DFT results

Ba3(AsO4)2 (barium arsenate) (R-3m, No. 166) was studied in r2SCAN, quasi-harmonic to first order, where its mean linear thermal expansion coefficient at 300 K from r2SCAN equals 15.3 ×10⁻⁶ K⁻¹, its linear thermal expansivity α averaged from 300 K to 1000 K using the r2SCAN meta-GGA equals 16.3 ×10⁻⁶ K⁻¹, its r2SCAN-calculated mean Grüneisen constant at 300 K equals 1.68 and its thermal pressure coefficient αK_T at 300 K calculated with r²SCAN equals 3.44 MPa/K.
Within r2SCAN, quasi-harmonic to first order, SmCrTeO6 (P-31c, No. 163) is found to have a mean linear thermal expansion coefficient at 300 K from r2SCAN of 3.9 ×10⁻⁶ K⁻¹, a linear thermal expansivity α averaged from 300 K to 1000 K using the r2SCAN meta-GGA of 5.2 ×10⁻⁶ K⁻¹, a r2SCAN-calculated mean Grüneisen constant at 300 K of 0.75 and a thermal pressure coefficient αK_T at 300 K calculated with r²SCAN of 1.78 MPa/K.
Within r2SCAN, quasi-harmonic to first order, MgNi3Si2 (P6_3/mmc, No. 194) is found to have a mean linear thermal expansion coefficient at 300 K from r2SCAN of 13.3 ×10⁻⁶ K⁻¹, a r2SCAN-calculated mean Grüneisen constant at 300 K of 1.55, a thermal pressure coefficient αK_T at 300 K calculated with r²SCAN of 4.69 MPa/K, a linear thermal expansion coefficient along the a axis at 300 K (r2SCAN) of 9.2 ×10⁻⁶ K⁻¹, an α_b (300 K, r2SCAN) of 9.2 ×10⁻⁶ K⁻¹ and a c-axis CTE at 300 K (r2SCAN) of 21.7 ×10⁻⁶ K⁻¹.
Co2B (dicobalt boride) (I4/mcm, No. 140) was studied in r2SCAN, quasi-harmonic to first order, where its mean linear thermal expansion coefficient at 300 K from r2SCAN equals 9.5 ×10⁻⁶ K⁻¹, its linear thermal expansivity α averaged from 300 K to 1000 K using the r2SCAN meta-GGA equals 10.7 ×10⁻⁶ K⁻¹, its r2SCAN-calculated mean Grüneisen constant at 300 K equals 1.91 and its thermal pressure coefficient αK_T at 300 K calculated with r²SCAN equals 7.64 MPa/K.
GdNi3Al9 (R32, No. 155) was studied in r2SCAN, quasi-harmonic to first order, where its mean linear thermal expansion coefficient at 300 K from r2SCAN equals 9.9 ×10⁻⁶ K⁻¹, its linear thermal expansivity α averaged from 300 K to 1000 K using the r2SCAN meta-GGA equals 10.9 ×10⁻⁶ K⁻¹, its r2SCAN-calculated mean Grüneisen constant at 300 K equals 1.43 and its thermal pressure coefficient αK_T at 300 K calculated with r²SCAN equals 3.27 MPa/K.
Within r2SCAN, quasi-harmonic to first order, LaOsSi2 (P2_1/m, No. 11) is found to have a mean linear thermal expansion coefficient at 300 K from r2SCAN of 7.5 ×10⁻⁶ K⁻¹, a linear thermal expansivity α averaged from 300 K to 1000 K using the r2SCAN meta-GGA of 8.1 ×10⁻⁶ K⁻¹, a r2SCAN-calculated mean Grüneisen constant at 300 K of 1.48 and a thermal pressure coefficient αK_T at 300 K calculated with r²SCAN of 2.87 MPa/K.
ScZr3N4 (Pm-3m, No. 221) was studied in r2SCAN, quasi-harmonic to first order, where its mean linear thermal expansion coefficient at 300 K from r2SCAN equals 6.6 ×10⁻⁶ K⁻¹, its linear thermal expansivity α averaged from 300 K to 1000 K using the r2SCAN meta-GGA equals 7.8 ×10⁻⁶ K⁻¹, its r2SCAN-calculated mean Grüneisen constant at 300 K equals 1.77 and its thermal pressure coefficient αK_T at 300 K calculated with r²SCAN equals 4.89 MPa/K.
Within r2SCAN, quasi-harmonic to first order, Th2Zn17-type Sm2Fe15Al2 (R-3m, No. 166) is found to have a mean linear thermal expansion coefficient at 300 K from r2SCAN of 11.6 ×10⁻⁶ K⁻¹, a linear thermal expansivity α averaged from 300 K to 1000 K using the r2SCAN meta-GGA of 12.4 ×10⁻⁶ K⁻¹, a r2SCAN-calculated mean Grüneisen constant at 300 K of 1.50 and a thermal pressure coefficient αK_T at 300 K calculated with r²SCAN of 4.11 MPa/K.